An O atom (bonded to 4 Zn; 3.07 Å from the defect) at interstitial H (charge -1; as a hydroxyl; nearest metals Zn at 2.4 Å, Zn at 2.5 Å, Zn at 2.7 Å, Zn at 2.8 Å and In at 2.8 Å) in amorphous In-Zn mixed oxide with a molar In-to-Zn ratio of 1:5 was studied in LAK on r2SCAN geometries (remark: such values missed their lab check; a learned potential made the glass; it may ionize in a larger cell; metals trap two of the electrons, and in HSE06 such forms are almost never as stable as charge +1; includes a lasting rearrangement of the glass), where its NQCC C_Q for ¹⁷O equals -2.48 MHz.
Within r2SCAN, an O atom (bonded to 3 In and 1 Zn at 2.03 to 2.28 Å) in amorphous In-Ga-Zn oxide (In:Ga:Zn = 10:1:1) (defect-free, quenched sample 5) (remark: such values missed their lab check; a learned potential made the glass) is found to have a NQCC C_Q for ¹⁷O of -3.07 MHz and an EFG tensor asymmetry of 0.75.
An O atom (bonded to 4 In; 3.28 Å from the defect) at an O vacancy (charge 0; the missing O was bonded to 3 In and 1 Ga; nearest metals Ga at 1.6 Å, In at 2.1 Å, In at 2.3 Å, In at 2.6 Å and In at 3.2 Å) in amorphous In-Ga oxide (In:Ga = 1:1) was studied in r2SCAN (remark: such values missed their lab check; a learned potential made the glass; the sign means little, as η is near 1), where its NQCC C_Q for ¹⁷O equals 2.89 MHz and its EFG tensor asymmetry equals 0.99.
Within HSE06 on r2SCAN geometries, an O atom (bonded to 4 In; to 3 In without the defect; 2.61 Å from the defect) at interstitial H (charge -1; as H on metal; nearest metals Ga at 1.8 Å, In at 1.9 Å, Zn at 3.0 Å, In at 3.4 Å and In at 3.4 Å) in amorphous indium gallium zinc oxide with an atomic ratio of In:Ga:Zn = 3:1:1 (remark: such values missed their lab check; a learned potential made the glass; usually not the lowest form at this charge; the sign means little, as η is near 1) is found to have a NQCC C_Q for ¹⁷O of -3.17 MHz.
Within HSE06 on r2SCAN geometries, an O atom (bonded to 1 Ga and 2 Zn; to 1 In, 1 Ga and 2 Zn without the defect; 3.09 Å from the defect) at an O vacancy holding two H (charge +2; as one H on metal and a hydroxyl; the missing O was bonded to 3 In and 1 Zn; nearest metals Zn at 1.9 Å, In at 2.1 Å, In at 2.2 Å, Ga at 3.7 Å and In at 3.8 Å) in amorphous In-Ga-Zn oxide (In:Ga:Zn = 2:1:2) (remark: such values missed their lab check; a learned potential made the glass; the sign means little, as η is near 1) is found to have a NQCC C_Q for ¹⁷O of -2.42 MHz.
Within HSE06 on r2SCAN geometries, an O atom (bonded to 1 In and 2 Zn; 2.78 Å from the defect) at interstitial H (charge -1; as H on metal; nearest metals In at 1.8 Å, Zn at 2.4 Å, Zn at 2.5 Å, In at 2.8 Å and Zn at 3.0 Å) in amorphous indium gallium zinc oxide with an atomic ratio of In:Ga:Zn = 2:1:3 (remark: such values missed their lab check; a learned potential made the glass; usually not the lowest form at this charge) is found to have a NQCC C_Q for ¹⁷O of 5.69 MHz.
An O atom (bonded to 2 In and 1 Ga at 1.82 to 2.15 Å) in amorphous In-Ga mixed oxide with a molar In-to-Ga ratio of 3:1 (undefected host, quenched structure no. 7) was studied in r2SCAN (remark: such values missed their lab check; a learned potential made the glass; the sign means little, as η is near 1), where its NQCC C_Q for ¹⁷O equals -3.46 MHz and its EFG tensor asymmetry equals 1.
Within r2SCAN, an O atom (bonded to 2 In and 1 Zn; 2.27 Å from the defect) at interstitial H (charge -1; as a hydroxyl; nearest metals Zn at 2.6 Å, In at 2.6 Å, In at 2.7 Å, In at 2.8 Å and In at 2.8 Å) in amorphous In-Zn mixed oxide with a molar In-to-Zn ratio of 5:1 (remark: such values missed their lab check; a learned potential made the glass; it may ionize in a larger cell; metals trap two of the electrons, and in HSE06 such forms are almost never as stable as charge +1; includes a lasting rearrangement of the glass) is found to have a NQCC C_Q for ¹⁷O of 2.42 MHz and an EFG tensor asymmetry of 0.53.
An O atom (bonded to 1 Ga and 2 Zn; 3.10 Å from the defect) at interstitial H (charge -1; as H on metal; nearest metals Ga at 1.6 Å, Zn at 2.1 Å, Zn at 2.8 Å, Ga at 2.9 Å and Zn at 3.5 Å) in amorphous Ga-Zn mixed oxide with a molar Ga-to-Zn ratio of 2:1 was studied in LAK on r2SCAN geometries (remark: such values missed their lab check; a learned potential made the glass; usually not the lowest form at this charge; includes a lasting rearrangement of the glass), where its NQCC C_Q for ¹⁷O equals 5.31 MHz.
Within LAK on r2SCAN geometries, an O atom (bonded to 3 Ga; 2.96 Å from the defect) at an O vacancy (charge 0; the missing O was bonded to 1 In and 2 Ga; nearest metals Ga at 1.8 Å, In at 1.8 Å, Ga at 2.8 Å, Ga at 3.3 Å and Zn at 3.3 Å) in amorphous indium gallium zinc oxide with an atomic ratio of In:Ga:Zn = 1:3:2 (remark: such values missed their lab check; a learned potential made the glass) is found to have a NQCC C_Q for ¹⁷O of 4.55 MHz.
Within LAK on r2SCAN geometries, an O atom (bonded to 3 Ga; to 2 Ga without the defect; 3.53 Å from the defect) at an O vacancy with one H 2.5 Å away (charge +1; as H on metal; the missing O was bonded to 3 Ga; the metals nearest to the vacant site are Ga at 1.8 Å, Ga at 2.2 Å, Ga at 2.3 Å, Zn at 2.8 Å and Ga at 3.1 Å) in amorphous indium gallium zinc oxide with an atomic ratio of In:Ga:Zn = 1:4:1 (remark: such values missed their lab check; a learned potential made the glass) is found to have a NQCC C_Q for ¹⁷O of -5.15 MHz.
Within HSE06 on r2SCAN geometries, an O atom (neighbours Zn at 1.99 Å (which has 4 O), Zn at 2.01 Å (4 O), Zn at 2.01 Å (4 O), In at 2.08 Å (4 O); 2.63 Å from the defect) at an O vacancy (charge 0; the missing O was bonded to 2 In and 1 Zn; nearest metals In at 1.6 Å, Zn at 1.6 Å, In at 2.1 Å, Zn at 2.9 Å and Zn at 3.2 Å) in amorphous In-Zn mixed oxide with a molar In-to-Zn ratio of 1:2 (remark: such values missed their lab check; a learned potential made the glass) is found to have a NQCC C_Q for ¹⁷O of 2.41 MHz and an EFG tensor asymmetry of 0.76.
An O atom (bonded to 3 Ga at 1.89 to 2.14 Å) in amorphous Ga2O3 (defect-free, quenched sample 5) was studied in HSE06 on r2SCAN geometries (remark: such values missed their lab check; a learned potential made the glass), where its NQCC C_Q for ¹⁷O equals 4.95 MHz.
An O atom (bonded to 3 In; 3.64 Å from the defect) at an O vacancy (charge 0; the missing O was bonded to 2 In and 1 Ga; nearest metals In at 1.7 Å, In at 1.9 Å, Ga at 2.0 Å, In at 3.6 Å and In at 3.8 Å) in amorphous In-Ga mixed oxide with a molar In-to-Ga ratio of 2:1 was studied in r2SCAN (remark: such values missed their lab check; a learned potential made the glass), where its NQCC C_Q for ¹⁷O equals 5.13 MHz and its EFG tensor asymmetry equals 0.30.
An O atom (bonded to 3 In and 1 Ga at 1.97 to 2.49 Å) in amorphous indium gallium zinc oxide with an atomic ratio of In:Ga:Zn = 2:3:1 (undefected host, quenched structure no. 7) was studied in r2SCAN (remark: such values missed their lab check; a learned potential made the glass), where its NQCC C_Q for ¹⁷O equals -2.08 MHz and its EFG tensor asymmetry equals 0.31.
Within r2SCAN, an O atom (bonded to 1 Ga and 3 Zn; 3.32 Å from the defect) at interstitial H (charge -1; as H on metal; nearest metals Ga at 1.6 Å, Ga at 2.4 Å, Zn at 3.0 Å, Zn at 3.2 Å and Zn at 3.3 Å) in amorphous Ga-Zn mixed oxide with a molar Ga-to-Zn ratio of 1:2 (remark: such values missed their lab check; a learned potential made the glass; usually not the lowest form at this charge; includes a lasting rearrangement of the glass) is found to have a NQCC C_Q for ¹⁷O of -2.89 MHz and an EFG tensor asymmetry of 0.85.
An O atom (bonded to 2 In and 2 Zn at 1.89 to 2.19 Å) in amorphous In-Zn oxide (In:Zn = 1:3) (defect-free, quenched sample 6) was studied in HSE06 on r2SCAN geometries (remark: such values missed their lab check; a learned potential made the glass), where its NQCC C_Q for ¹⁷O equals 0.65 MHz.
An O atom (neighbours Zn at 1.99 Å (which has 4 O), In at 2.13 Å (5 O), In at 2.14 Å (5 O), In at 2.15 Å (5 O); 2.81 Å from the defect) at an O vacancy (charge +2; the missing O was bonded to 3 In and 1 Zn; nearest metals In at 2.0 Å, Zn at 2.2 Å, In at 2.4 Å, In at 2.5 Å and In at 3.5 Å) in amorphous In-Zn mixed oxide with a molar In-to-Zn ratio of 1:1 was studied in HSE06 on r2SCAN geometries (remark: such values missed their lab check; a learned potential made the glass), where its NQCC C_Q for ¹⁷O equals 1.55 MHz and its EFG tensor asymmetry equals 0.62.
Within r2SCAN, an O atom (bonded to 2 Ga and 1 Zn; to 2 Ga and 2 Zn without the defect; 3.73 Å from the defect) at interstitial H (charge -1; as H on metal; nearest metals In at 1.8 Å, In at 2.1 Å, Zn at 3.0 Å, In at 3.1 Å and In at 3.4 Å) in amorphous indium gallium zinc oxide with an atomic ratio of In:Ga:Zn = 4:1:1 (remark: such values missed their lab check; a learned potential made the glass; usually not the lowest form at this charge) is found to have a NQCC C_Q for ¹⁷O of -4.37 MHz and an EFG tensor asymmetry of 0.76.
An O atom (bonded to 3 Ga; 3.52 Å from the defect) at interstitial H (charge -1; as a hydroxyl; nearest metals Ga at 2.2 Å, Ga at 2.3 Å, In at 2.7 Å, Ga at 3.3 Å and Ga at 3.6 Å) in amorphous In-Ga mixed oxide with a molar In-to-Ga ratio of 1:5 was studied in r2SCAN (remark: such values missed their lab check; a learned potential made the glass; the structure isn't a minimum in HSE06; it may ionize in a larger cell; metals trap two of the electrons, and in HSE06 such forms are almost never as stable as charge +1), where its NQCC C_Q for ¹⁷O equals 4.03 MHz and its EFG tensor asymmetry equals 0.53.
Within r2SCAN, an O atom (bonded to 4 In at 2.10 to 2.28 Å) in In2O3 in the amorphous phase (undefected host, quenched structure no. 7) (remark: such values missed their lab check; a learned potential made the glass) is found to have a NQCC C_Q for ¹⁷O of -1.72 MHz and an EFG tensor asymmetry of 0.21.
Within r2SCAN, an O atom (bonded to 2 In and 2 Zn; 3.88 Å from the defect) at interstitial H (charge +1; as a hydroxyl; nearest metals Zn at 2.5 Å, Zn at 2.5 Å, In at 2.7 Å, In at 2.7 Å and In at 2.7 Å) in amorphous indium gallium zinc oxide with an atomic ratio of In:Ga:Zn = 1:1:2 (remark: such values missed their lab check; a learned potential made the glass; includes a lasting rearrangement of the glass; the sign means little, as η is near 1) is found to have a NQCC C_Q for ¹⁷O of 1.15 MHz and an EFG tensor asymmetry of 0.93.
Within LAK on r2SCAN geometries, an O atom (bonded to 1 In and 2 Ga; 2.89 Å from the defect) at an O vacancy (charge +2; the missing O was bonded to 1 In and 2 Ga; nearest metals Ga at 2.0 Å, In at 2.1 Å, In at 2.8 Å, Ga at 3.0 Å and Ga at 3.1 Å) in InGaZnO4 quenched into the amorphous state at 270 K ps⁻¹ (remark: such values missed their lab check; a learned potential made the glass) is found to have a NQCC C_Q for ¹⁷O of 4.51 MHz.
Within HSE06 on r2SCAN geometries, an O atom (bonded to 2 Ga and 1 Zn at 1.78 to 2.32 Å) in amorphous Ga-Zn mixed oxide with a molar Ga-to-Zn ratio of 5:1 (undefected host, quenched structure no. 5) (remark: such values missed their lab check; a learned potential made the glass) is found to have a NQCC C_Q for ¹⁷O of 5.53 MHz.
An O atom (of a hydroxyl; neighbours Zn at 1.93 Å (which has 4 O), Zn at 1.94 Å (4 O); H at 0.983 Å; 0.98 Å from the defect) at interstitial H (charge +1; as a hydroxyl; nearest metals Zn at 2.4 Å, Ga at 2.5 Å, Zn at 2.5 Å, In at 2.9 Å and In at 3.1 Å) in amorphous indium gallium zinc oxide with an atomic ratio of In:Ga:Zn = 3:2:1 was studied in HSE06 on r2SCAN geometries (remark: such values missed their lab check; a learned potential made the glass), where its NQCC C_Q for ¹⁷O equals 6.81 MHz and its EFG tensor asymmetry equals 0.48.
An O atom (bonded to 2 In and 1 Zn at 1.90 to 2.08 Å) in amorphous In-Zn oxide (In:Zn = 2:1) (defect-free, quenched sample 7) was studied in HSE06 on r2SCAN geometries (remark: such values missed their lab check; a learned potential made the glass), where its NQCC C_Q for ¹⁷O equals 5.57 MHz.
Within HSE06 on r2SCAN geometries, an O atom (bonded to 2 Ga and 2 Zn; to 2 Ga and 1 Zn without the defect; 3.35 Å from the defect) at interstitial H (charge -1; as a hydroxyl; nearest metals Zn at 2.3 Å, Zn at 2.5 Å, Zn at 2.5 Å, Zn at 2.6 Å and Ga at 2.9 Å) in amorphous indium gallium zinc oxide with an atomic ratio of In:Ga:Zn = 1:1:4 (remark: such values missed their lab check; a learned potential made the glass; it may ionize in a larger cell; metals trap two of the electrons, and in HSE06 such forms are almost never as stable as charge +1; includes a lasting rearrangement of the glass) is found to have a NQCC C_Q for ¹⁷O of 4.70 MHz.
Within r2SCAN, an O atom (bonded to 3 Ga; to 2 Ga without the defect; 2.98 Å from the defect) at interstitial H (charge -1; as H on metal; nearest metals Ga at 1.6 Å, In at 2.5 Å, Ga at 2.7 Å, Ga at 2.8 Å and In at 3.5 Å) in amorphous In-Ga oxide (In:Ga = 1:2) (remark: such values missed their lab check; a learned potential made the glass; usually not the lowest form at this charge; includes a lasting rearrangement of the glass) is found to have a NQCC C_Q for ¹⁷O of 5.15 MHz and an EFG tensor asymmetry of 0.77.
An O atom (bonded to 1 Ga and 2 Zn at 1.82 to 2.01 Å) in amorphous Ga-Zn oxide (Ga:Zn = 1:1) (defect-free, quenched sample 6) was studied in r2SCAN (remark: such values missed their lab check; a learned potential made the glass), where its NQCC C_Q for ¹⁷O equals 3.44 MHz and its EFG tensor asymmetry equals 0.41.
An O atom (bonded to 2 In and 1 Zn; 3.04 Å from the defect) at an O vacancy (charge +2; the missing O was bonded to 2 In, 1 Ga and 1 Zn; nearest metals In at 1.9 Å, Ga at 2.0 Å, In at 2.6 Å, In at 2.9 Å and Zn at 3.2 Å) in amorphous indium gallium zinc oxide with an atomic ratio of In:Ga:Zn = 3:1:2 was studied in HSE06 on r2SCAN geometries (remark: such values missed their lab check; a learned potential made the glass; includes a lasting rearrangement of the glass), where its NQCC C_Q for ¹⁷O equals 4.48 MHz.
Within HSE06 on r2SCAN geometries, an O atom (bonded to 4 In at 2.10 to 2.23 Å) in amorphous In-Ga-Zn oxide (In:Ga:Zn = 1:2:1) (defect-free, quenched sample 5) (remark: such values missed their lab check; a learned potential made the glass) is found to have a NQCC C_Q for ¹⁷O of -2.44 MHz.
An O atom (bonded to 2 Ga and 2 Zn; 3.05 Å from the defect) at an O vacancy (charge 0; the missing O was bonded to 3 In and 1 Zn; nearest metals Zn at 1.7 Å, In at 2.0 Å, In at 2.2 Å, In at 2.8 Å and Zn at 3.0 Å) in amorphous indium gallium zinc oxide with an atomic ratio of In:Ga:Zn = 5:1:3 was studied in HSE06 on r2SCAN geometries (remark: such values missed their lab check; a learned potential made the glass; it may ionize in a larger cell), where its NQCC C_Q for ¹⁷O equals 1.94 MHz.